Calculated properties

V9W4 (space group R-3m), neutral W-site vacancy (v_{W}) (15-fold site), V-rich environment, 52 atoms per supercell by GGA-PBEsol => E_form 4.84 eV
CaMgRu2O6 (space group P312) by HSEsol (remark: not the ground state; doubtful) => polycrystalline shear wave velocity 3.301 km/s, θ_D from the mean sound velocity 482.5 K
Hf2Pd3Ag (space group P4mm), neutral Ag-site vacancy (VAg), supercell of 24 atoms by HSE12s => density of states within about 0.4 eV of the Fermi energy 0.379 states/eV per atom
SiS2-type beryllium bromide, Se-for-Br substitution (SeBr), x_Se = 25% by r2SCAN+D3(BJ) => a 5.119 Å, lattice parameter b 10.72 Å, lattice parameter c 5.524 Å, ⟨d_NN⟩ (dopant site, 2-fold coordination) 2.193 Å
Mg4La2NiAu (space group Amm2), neutral La self-interstitial (La_{i}), supercell of 32 atoms by HSE06 hybrid DFT => density of states within about 0.4 eV of the Fermi energy 0.512 states/eV per atom
PtCu2Al2 (space group P3m1), neutral Pt-site vacancy (VPt), supercell of 30 atoms by r2SCAN meta-GGA => density of states within about 0.4 eV of the Fermi energy 0.343 states/eV per atom
NiAs-type MgTe (space group P63/mmc), V substituting for Mg, 1 in 36 by DD-r2SCANH (remark: doubtful: the step to a band edge, which was taken from another method's bands, may not hold here) => computed widest gap in the density of states around E_F 1.811 eV, computed E_gap (HOMO-LUMO) 1.811 eV; vs measured: undoped MgTe (phase not stated): band gap 3.49 eV
ordered Ga0.5Al0.5As (space group P3m1), Sn-for-Ga substitution (SnGa) (site 1 of 3), on 1 of 12 sublattice sites by r2SCAN meta-GGA => substitution energy E_sub 1.64 eV